crystal; space group; system; functional; remark; surface energy [J/m^2]
tetragonal Zn3Cd2S4Se; I-4m2, No. 119; (100) slab, 7.9 Å film; r²SCAN; doubtful: it includes the strain energy of another functional's geometry; 0.46
rhombohedral Cu3NiCo3; R3m, No. 160; (11-20) slab, 4.9 Å film; r²SCAN; -; 2.21